DFT results

formula	case	theory	remark	result
phosphorus-doped 4H-SiC (P6_3mc) containing 1.3×10²¹ cm⁻³ of substitutional P_Si (2.78% of that sublattice)	ordered neutral k-site dopants, 4 C neighbors, undoped-host lattice (r2SCAN), site sym. 3m, w/o SOC	LAK on r2SCAN geometries	not checked against measurements; another form is close in energy, and other methods may prefer it	Fermi velocity relative to that of the undoped band, corrected for supercell zone folding 0.98; band-unfolding weight on the Fermi surface 93 %; phosphorus admixture in the band at the Fermi energy 5.8 %; host band weight on the substitution site before doping (at the Fermi surface) 1.9 %
Si3Ge (P-4m2) with In on 4.17% of the Si sites (1.5×10²¹ cm⁻³)	ordered alloy, periodic array of neutral dopants, site beside 2 Si and 2 Ge, at the undoped r2SCAN lattice, site symmetry mm2, no spin-orbit coupling	HSE06 on r2SCAN geometries	not checked against measurements; another form is close in energy, and other methods may prefer it; the mass is rough, as the band is strongly mixed	Fermi velocity relative to that of the undoped band, corrected for supercell zone folding 1
ZnO (P63mc) with Se on 2.78% of the O sites (1.2×10²¹ cm⁻³)	periodic array of neutral dopants, at the undoped r2SCAN lattice, no spin-orbit coupling	LAK on r2SCAN geometries	not checked against measurements	folding-corrected conduction band slope dE/dk relative to the undoped band's, at the energy one electron per dopant would fill up to 1.01; fraction of spectral weight remaining in the unfolded conduction band at the one-electron-per-dopant filling level 95 %; contribution of selenium orbitals to the conduction band at the hypothetical Fermi surface for one electron per dopant 1.8 %; contribution of the replaced host atom to the conduction band before doping, at the Fermi level for one electron per dopant 1.5 %
SnO2 (P42/mnm) with Se on 2.08% of the O sites (1.1×10²¹ cm⁻³)	periodic array of neutral dopants, at the undoped r2SCAN lattice, site symmetry m, no spin-orbit coupling	HSE06 on r2SCAN geometries	not checked against measurements; another form is close in energy, and other methods may prefer it	folding-corrected conduction band slope dE/dk relative to the undoped band's, at the energy one electron per dopant would fill up to 1; fraction of spectral weight remaining in the unfolded conduction band at the one-electron-per-dopant filling level 94 %; contribution of selenium orbitals to the conduction band at the hypothetical Fermi surface for one electron per dopant 2.0 %; contribution of the replaced host atom to the conduction band before doping, at the Fermi level for one electron per dopant 0.9 %
β-Ga2O3 (C2/m) with Ge on 8.33% of the Ga sites (3.2×10²¹ cm⁻³)	periodic array of neutral dopants, site beside 4 O, at the undoped r2SCAN lattice, site symmetry m, no spin-orbit coupling	r2SCAN	not checked against measurements; another form is close in energy, and other methods may prefer it	Fermi velocity relative to that of the undoped band, corrected for supercell zone folding 1.04; band-unfolding weight on the Fermi surface 82 %; germanium admixture in the band at the Fermi energy 14 %; host band weight on the substitution site before doping (at the Fermi surface) 3.6 %
ZnO (P63mc) with F on 2.78% of the O sites (1.2×10²¹ cm⁻³)	periodic array of neutral dopants, at the undoped r2SCAN lattice, no spin-orbit coupling	HSE06 on r2SCAN geometries	not checked against measurements	Fermi velocity relative to that of the undoped band, corrected for supercell zone folding 1.01; band-unfolding weight on the Fermi surface 99 %; fluorine admixture in the band at the Fermi energy 0.9 %; host band weight on the substitution site before doping (at the Fermi surface) 1.5 %
Ge (Fd-3m) with Sn on 1.85% of the Ge sites (8.1×10²⁰ cm⁻³)	periodic array of neutral dopants, at the undoped r2SCAN lattice, no spin-orbit coupling, conduction band edge taken at L	LAK on r2SCAN geometries	not checked against measurements	folding-corrected conduction band slope dE/dk relative to the undoped band's, at the energy one electron per dopant would fill up to 1; fraction of spectral weight remaining in the unfolded conduction band at the one-electron-per-dopant filling level 99 %; contribution of tin orbitals to the conduction band at the hypothetical Fermi surface for one electron per dopant 1.5 %; contribution of the replaced host atom to the conduction band before doping, at the Fermi level for one electron per dopant 1.9 %
Ga-doped Si₃Ge (P-4m2, 1.04% of Si sites substituted, 3.8×10²⁰ cm⁻³)	ordered alloy, periodic array of neutral dopants, site beside 2 Si and 2 Ge, at the undoped r2SCAN lattice, site symmetry mm2, no spin-orbit coupling	r2SCAN	not checked against measurements; another form is close in energy, and other methods may prefer it	Fermi velocity relative to that of the undoped band, corrected for supercell zone folding 0.98; band-unfolding weight on the Fermi surface 91 %; gallium admixture in the band at the Fermi energy 3.7 %; host band weight on the substitution site before doping (at the Fermi surface) 0.7 %
InAs (space group F-43m) doped with 2.8×10²⁰ cm⁻³ Zn occupying 1.56% of the In sublattice	neutral dopants in a periodic supercell, lattice constants fixed at the undoped r2SCAN+rVV10 values, without SOC	r2SCAN	not checked against measurements	Fermi velocity relative to that of the undoped band, corrected for supercell zone folding 0.99; band-unfolding weight on the Fermi surface 98 %; zinc admixture in the band at the Fermi energy 0.9 %; host band weight on the substitution site before doping (at the Fermi surface) 0.4 %
V-doped 2H-MoS₂ (P63/mmc, 12.5% of Mo sites substituted, 2.3×10²¹ cm⁻³)	bulk layered compound, periodic impurities in the neutral charge state, lattice vectors from r2SCAN+rVV10 before doping, SOC off	HSE06 on r2SCAN+rVV10 geometries	not checked against measurements; the band is ill-defined at some k-points	Fermi velocity relative to that of the undoped band, corrected for supercell zone folding 1.02; band-unfolding weight on the Fermi surface 77 %; vanadium admixture in the band at the Fermi energy 5.2 %; host band weight on the substitution site before doping (at the Fermi surface) 7.7 %
3C-SiC (space group F-43m) doped with 3.0×10²¹ cm⁻³ Ge occupying 6.25% of the Si sites	non-SOC calculation, ordered array of neutral impurities, host at its undoped r2SCAN lattice constants	TASK on r2SCAN geometries	not checked against measurements	folding-corrected conduction band slope dE/dk relative to the undoped band's, at the energy one electron per dopant would fill up to 0.99; fraction of spectral weight remaining in the unfolded conduction band at the one-electron-per-dopant filling level 99 %; contribution of germanium orbitals to the conduction band at the hypothetical Fermi surface for one electron per dopant 5.7 %; contribution of the replaced host atom to the conduction band before doping, at the Fermi level for one electron per dopant 4.7 %
boron-doped 4H-SiC (P6_3mc) with [B_Si] = 7.6×10²⁰ cm⁻³ (1.56% of that sublattice)	ordered neutral h-site dopants, 4 C neighbors, undoped-host lattice (r2SCAN), site sym. 3m, w/o SOC	r2SCAN	not checked against measurements; another form is close in energy, and other methods may prefer it	Fermi velocity relative to that of the undoped band, corrected for supercell zone folding 1; band-unfolding weight on the Fermi surface 88 %; boron admixture in the band at the Fermi energy 1.4 %; host band weight on the substitution site before doping (at the Fermi surface) 0.4 %
Fd-3m Si with [C_Si] = 1.5×10²¹ cm⁻³ (3.12% of lattice sites)	non-SOC calculation, ordered array of neutral impurities, host at its undoped r2SCAN lattice constants	LAK on r2SCAN geometries	not checked against measurements	folding-corrected conduction band slope dE/dk relative to the undoped band's, at the energy one electron per dopant would fill up to 0.95; fraction of spectral weight remaining in the unfolded conduction band at the one-electron-per-dopant filling level 91 %; contribution of carbon orbitals to the conduction band at the hypothetical Fermi surface for one electron per dopant 3.4 %; contribution of the replaced host atom to the conduction band before doping, at the Fermi level for one electron per dopant 3.1 %
SnO₂:Ti (P42/mnm, 3.12% of Sn sites, [Ti] = 8.6×10²⁰ cm⁻³)	non-SOC calculation, ordered array of neutral impurities, host at its undoped r2SCAN lattice constants	TASK on r2SCAN geometries	not checked against measurements	folding-corrected conduction band slope dE/dk relative to the undoped band's, at the energy one electron per dopant would fill up to 0.95; fraction of spectral weight remaining in the unfolded conduction band at the one-electron-per-dopant filling level 85 %; contribution of titanium orbitals to the conduction band at the hypothetical Fermi surface for one electron per dopant 6.9 %; contribution of the replaced host atom to the conduction band before doping, at the Fermi level for one electron per dopant 1.7 %
4H-SiC (P63mc) with Sn on 2.78% of the C sites (1.3×10²¹ cm⁻³)	periodic array of neutral dopants, site beside 4 Si (hexagonal), at the undoped r2SCAN lattice, site symmetry 3m, no spin-orbit coupling	HSE06 on r2SCAN geometries	not checked against measurements; another form is close in energy, and other methods may prefer it	folding-corrected conduction band slope dE/dk relative to the undoped band's, at the energy one electron per dopant would fill up to 0.99; fraction of spectral weight remaining in the unfolded conduction band at the one-electron-per-dopant filling level 84 %; contribution of tin orbitals to the conduction band at the hypothetical Fermi surface for one electron per dopant 4.5 %; contribution of the replaced host atom to the conduction band before doping, at the Fermi level for one electron per dopant 0.7 %
ZnO (P63mc) with Ga on 1.39% of the Zn sites (5.9×10²⁰ cm⁻³)	periodic array of neutral dopants, at the undoped r2SCAN lattice, no spin-orbit coupling	TASK on r2SCAN geometries	not checked against measurements	Fermi velocity relative to that of the undoped band, corrected for supercell zone folding 1; band-unfolding weight on the Fermi surface 99 %; gallium admixture in the band at the Fermi energy 1.4 %; host band weight on the substitution site before doping (at the Fermi surface) 0.7 %
SnO2 (P42/mnm) with Hf on 3.12% of the Sn sites (8.6×10²⁰ cm⁻³)	periodic array of neutral dopants, at the undoped r2SCAN lattice, no spin-orbit coupling	r2SCAN	not checked against measurements	folding-corrected conduction band slope dE/dk relative to the undoped band's, at the energy one electron per dopant would fill up to 0.98; fraction of spectral weight remaining in the unfolded conduction band at the one-electron-per-dopant filling level 97 %; contribution of hafnium orbitals to the conduction band at the hypothetical Fermi surface for one electron per dopant 0.4 %; contribution of the replaced host atom to the conduction band before doping, at the Fermi level for one electron per dopant 1.7 %
Ge (Fd-3m) with Pb on 1.56% of the Ge sites (6.8×10²⁰ cm⁻³)	periodic array of neutral dopants, at the undoped r2SCAN lattice, no spin-orbit coupling, conduction band edge taken at L	TASK on r2SCAN geometries	not checked against measurements	folding-corrected conduction band slope dE/dk relative to the undoped band's, at the energy one electron per dopant would fill up to 1; fraction of spectral weight remaining in the unfolded conduction band at the one-electron-per-dopant filling level 98 %; contribution of lead orbitals to the conduction band at the hypothetical Fermi surface for one electron per dopant 1.3 %; contribution of the replaced host atom to the conduction band before doping, at the Fermi level for one electron per dopant 1.6 %
SnO₂ (P42/mnm) with a substitutional fluorine concentration of 1.1×10²¹ cm⁻³ (2.08% of the oxygen positions)	non-SOC calculation, ordered array of neutral impurities, host at its undoped r2SCAN lattice constants	HSE06 on r2SCAN geometries	not checked against measurements	Fermi velocity relative to that of the undoped band, corrected for supercell zone folding 1.01; band-unfolding weight on the Fermi surface 98 %; fluorine admixture in the band at the Fermi energy 0.8 %; host band weight on the substitution site before doping (at the Fermi surface) 0.9 %
SiGe (space group F-43m) doped with 8.7×10²⁰ cm⁻³ Bi occupying 3.7% of the Ge sublattice	non-SOC calculation, ordered alloy host at its undoped r2SCAN lattice constants, periodic neutral impurity array	HSE06 on r2SCAN geometries	not checked against measurements	Fermi velocity relative to that of the undoped band, corrected for supercell zone folding 1.01; band-unfolding weight on the Fermi surface 94 %; bismuth admixture in the band at the Fermi energy 5.6 %; host band weight on the substitution site before doping (at the Fermi surface) 2.0 %
3C-SiC (F-43m) with Ga on 1.56% of the Si sites (7.6×10²⁰ cm⁻³)	periodic array of neutral dopants, at the undoped r2SCAN lattice, no spin-orbit coupling	HSE06 on r2SCAN geometries	not checked against measurements; its carriers are neither clearly free nor bound	band velocity relative to the undoped band's (corrected for the array's band folding, valence band, at the level that one hole per dopant would reach) 0.88; spectral weight retained by the unfolded valence band at the level one hole per dopant would reach 74 %; share of the band on Ga (valence band, at the level that one hole per dopant would reach) 5.0 %; share of the band on the replaced atom before doping (valence band, at the level that one hole per dopant would reach) 0.4 %
InAs (F-43m) with Zn on 3.12% of the In sites (5.6×10²⁰ cm⁻³)	periodic array of neutral dopants, at the undoped r2SCAN+rVV10 lattice, no spin-orbit coupling	r2SCAN	not checked against measurements	Fermi velocity relative to that of the undoped band, corrected for supercell zone folding 0.99; band-unfolding weight on the Fermi surface 98 %; zinc admixture in the band at the Fermi energy 1.4 %; host band weight on the substitution site before doping (at the Fermi surface) 0.8 %
GaN in the P63mc structure containing 9.2×10²⁰ tellurium impurities per cubic centimeter on 2.08% of the nitrogen lattice positions	non-SOC calculation, ordered array of neutral impurities, host at its undoped r2SCAN lattice constants	TASK on r2SCAN geometries	not checked against measurements	Fermi velocity relative to that of the undoped band, corrected for supercell zone folding 0.97; band-unfolding weight on the Fermi surface 87 %; tellurium admixture in the band at the Fermi energy 0.5 %; host band weight on the substitution site before doping (at the Fermi surface) 1.3 %
SiGe (space group F-43m) doped with 8.7×10²⁰ cm⁻³ C occupying 3.7% of the Si sublattice	non-SOC calculation, ordered alloy host at its undoped r2SCAN lattice constants, periodic neutral impurity array	TASK on r2SCAN geometries	not checked against measurements	folding-corrected conduction band slope dE/dk relative to the undoped band's, at the energy one electron per dopant would fill up to 0.87; fraction of spectral weight remaining in the unfolded conduction band at the one-electron-per-dopant filling level 85 %; contribution of carbon orbitals to the conduction band at the hypothetical Fermi surface for one electron per dopant 6.2 %; contribution of the replaced host atom to the conduction band before doping, at the Fermi level for one electron per dopant 1.7 %
In₂O₃ (cubic, Ia-3) with a substitutional Sc content of 9.5×10²⁰/cm³ (3.12% of In lattice sites)	neutral dopant in a periodic supercell, site coordinated by 6 O, undoped r2SCAN lattice parameters, site symmetry 2, without SOC	TASK on r2SCAN geometries	not checked against measurements; another form is close in energy, and other methods may prefer it	folding-corrected conduction band slope dE/dk relative to the undoped band's, at the energy one electron per dopant would fill up to 0.98; fraction of spectral weight remaining in the unfolded conduction band at the one-electron-per-dopant filling level 98 %; contribution of scandium orbitals to the conduction band at the hypothetical Fermi surface for one electron per dopant 0.4 %; contribution of the replaced host atom to the conduction band before doping, at the Fermi level for one electron per dopant 1.7 %
InGaZnO₄ (R3m) doped with fluorine to 7.7×10²⁰ atoms/cm³ (1.56% of the oxygen sites)	crystal with Ga and Zn in separate layers, periodic array of neutral dopants, site beside 1 Ga and 3 Zn, at the undoped r2SCAN lattice, site symmetry 3m, no spin-orbit coupling	LAK on r2SCAN geometries	not checked against measurements; another form is close in energy, and other methods may prefer it	Fermi velocity relative to that of the undoped band, corrected for supercell zone folding 1; band-unfolding weight on the Fermi surface 99 %; fluorine admixture in the band at the Fermi energy 0.4 %; host band weight on the substitution site before doping (at the Fermi surface) 0.7 %
3C-SiC (space group F-43m) doped with 1.5×10²¹ cm⁻³ Ga occupying 3.12% of the Si sites	non-SOC calculation, ordered array of neutral impurities, host at its undoped r2SCAN lattice constants	LAK on r2SCAN geometries	not checked against measurements	Fermi velocity relative to that of the undoped band, corrected for supercell zone folding 0.95; band-unfolding weight on the Fermi surface 76 %; gallium admixture in the band at the Fermi energy 6.2 %; host band weight on the substitution site before doping (at the Fermi surface) 0.9 %
boron-doped 4H-SiC (P6_3mc) containing 1.0×10²¹ cm⁻³ of substitutional B_C (2.08% of that sublattice)	ordered neutral k-site dopants, 4 Si neighbors, undoped-host lattice (r2SCAN), site sym. 3m, w/o SOC	LAK on r2SCAN geometries	not checked against measurements; another form is close in energy, and other methods may prefer it; the mass is rough, as the band is strongly mixed	Fermi velocity relative to that of the undoped band, corrected for supercell zone folding 0.75
InAs (space group F-43m) doped with 2.8×10²⁰ cm⁻³ S occupying 1.56% of the As sublattice	neutral dopants in a periodic supercell, lattice constants fixed at the undoped r2SCAN+rVV10 values, without SOC	r2SCAN	not checked against measurements	Fermi velocity relative to that of the undoped band, corrected for supercell zone folding 0.97; band-unfolding weight on the Fermi surface 95 %; sulfur admixture in the band at the Fermi energy 2.2 %; host band weight on the substitution site before doping (at the Fermi surface) 0.6 %
heavily cerium-doped β-Ga₂O₃ (C2/m) with dopants occupying 4.17% of the gallium sites (1.6×10²¹ atoms/cm³)	ordered array of neutral impurities, 6 nearest-neighbor O, pure host's r2SCAN lattice, local symmetry Cs, spin-orbit coupling neglected	r2SCAN	not checked against measurements; dopant states pin the Fermi level, so the carrier count is an estimate	band velocity relative to the undoped band's (corrected for the array's band folding, conduction band, at the level that 0.5 electrons per dopant would reach) 0.99; spectral weight kept by the unfolded band (conduction band, at the level that 0.5 electrons per dopant would reach) 90 %; share of the band on Ce (conduction band, at the level that 0.5 electrons per dopant would reach) 2.4 %; share of the band on the replaced atom before doping (conduction band, at the level that 0.5 electrons per dopant would reach) 2.2 %
Hf-doped InGaZnO₄ (R3m, 25% of In sites substituted, 3.1×10²¹ cm⁻³)	Ga and Zn on separate crystal planes, periodically arranged neutral dopants, cell fixed to the undoped r2SCAN one, spin-orbit interaction omitted	LAK on r2SCAN geometries	not checked against measurements	Fermi velocity relative to that of the undoped band, corrected for supercell zone folding 0.93; band-unfolding weight on the Fermi surface 91 %; hafnium admixture in the band at the Fermi energy 4.0 %; host band weight on the substitution site before doping (at the Fermi surface) 5.9 %
Nb-doped InGaZnO₄ (R3m, 25% of Zn sites substituted, 3.1×10²¹ cm⁻³)	Ga and Zn on separate crystal planes, periodically arranged neutral dopants, cell fixed to the undoped r2SCAN one, spin-orbit interaction omitted	HSE06 on r2SCAN geometries	not checked against measurements	Fermi velocity relative to that of the undoped band, corrected for supercell zone folding 1.04; band-unfolding weight on the Fermi surface 96 %; niobium admixture in the band at the Fermi energy 1.4 %; host band weight on the substitution site before doping (at the Fermi surface) 2.0 %